DFT results

r2SCAN+U gives Ba4CaCu2Fe4F28 [C2] an other spins edge below the valence band top of 0.76 eV and an other spins edge above the conduction band bottom of 0.11 eV.

r2SCAN predicts that Ba2CePaO6 [Fm-3m] has an other spins edge below the valence band top of 3.65 eV and an other spins edge above the conduction band bottom of 0.06 eV.

r2SCAN+U predicts that the rubidium plutonium bromide RbPuBr3 [Pnma] has an other spins edge below the valence band top of 3.98 eV and an other spins edge above the conduction band bottom of 0.26 eV.

r2SCAN+U predicts that the sodium thallium cerium iodide Na2TlCeI6 [R3] has an other spins edge below the valence band top of 0.18 eV and an other spins edge above the conduction band bottom of 0.89 eV.

r2SCAN+U gives TlCuPuBr5 [C2/c] an other spins edge below the valence band top of 0.05 eV and an other spins edge above the conduction band bottom of 1.71 eV.

r2SCAN+U gives K2NaNiF6 [I4/mmm] an other spins edge below the valence band top of 0.94 eV and an other spins edge above the conduction band bottom of 1.43 eV.

r2SCAN+U predicts that the thallium neptunium tungsten oxide TlNpWO6 [Cm] has an other spins edge below the valence band top of 0.93 eV and an other spins edge above the conduction band bottom of 0.60 eV.

r2SCAN+U gives the aluminum vanadium fluoride Al2VF9 [P-3m1] an other spins edge below the valence band top of 2.97 eV and an other spins edge above the conduction band bottom of 1.27 eV.

r2SCAN+U predicts that BaMnVF7 [C2/c] has an other spins edge below the valence band top of 2.77 eV and an other spins edge above the conduction band bottom of 1.26 eV.

r2SCAN+U gives the zinc manganese fluoride ZnMnF6 [R-3] an other spins edge below the valence band top of 0.08 eV and an other spins edge above the conduction band bottom of 0.97 eV.

r2SCAN+U predicts that ThPuO4 [R-3m] has an other spins edge below the valence band top of 0.76 eV and an other spins edge above the conduction band bottom of 0.97 eV.

r2SCAN+U predicts that spinel Li2NiMn3O8 has an other spins edge below the valence band top of 0.50 eV and an other spins edge above the conduction band bottom of 0.68 eV.

r2SCAN+U predicts that the rubidium neptunium fluoride Rb5NpF9 [Cmc21] has an other spins edge below the valence band top of 1.71 eV and an other spins edge above the conduction band bottom of 0.73 eV.

r2SCAN+rVV10 predicts that K4Pu3SbTe8 [R-3m] has an other spins edge below the valence band top of 0.48 eV and an other spins edge above the conduction band bottom of 0.59 eV.

r2SCAN+U gives the lithium neptunium molybdenum oxide Li2NpMo2O10 [P-1] an other spins edge below the valence band top of 0.31 eV and an other spins edge above the conduction band bottom of 0.41 eV.

r2SCAN+rVV10 predicts that the francium sodium americium bromide Fr2NaAmBr6 [Fm-3m] has an other spins edge below the valence band top of 0.98 eV and an other spins edge above the conduction band bottom of 2.65 eV.

r2SCAN+U predicts that CuMn5(PO4)6 [P1] has an other spins edge below the valence band top of 0.10 eV and an other spins edge above the conduction band bottom of 0.98 eV.

r2SCAN+U+rVV10 gives the vanadium fluoride VF4 [Cmmm] an other spins edge below the valence band top of 1.94 eV and an other spins edge above the conduction band bottom of 0.69 eV.

r2SCAN+rVV10 gives the strontium cadmium uranium sulfide Sr2CdUS5 [Cmc21] an other spins edge below the valence band top of 1.45 eV and an other spins edge above the conduction band bottom of 0.59 eV.

r2SCAN+U predicts that the neodymium manganese oxide NdMnO3 [Pnma] has an other spins edge below the valence band top of 1.80 eV and an other spins edge above the conduction band bottom of 2.07 eV.

r2SCAN+U predicts that the rubidium manganese scandium fluoride RbMnScF6 [P312] has an other spins edge below the valence band top of 2.95 eV and an other spins edge above the conduction band bottom of 0.36 eV.

r2SCAN predicts that the Ti-Cr-Fe-Al compound TiCrFeAl [F-43m] has an other spins edge below the valence band top of 0.50 eV and an other spins edge above the conduction band bottom of 0.39 eV.

r2SCAN predicts that the rubidium potassium palladium fluoride RbK2PdF6 [P21/c] has an other spins edge below the valence band top of 1.17 eV and an other spins edge above the conduction band bottom of 0.54 eV.

r2SCAN+rVV10 predicts that Na3LaNp2Se6 [C2/m] has an other spins edge below the valence band top of 1.66 eV and an other spins edge above the conduction band bottom of 0.38 eV.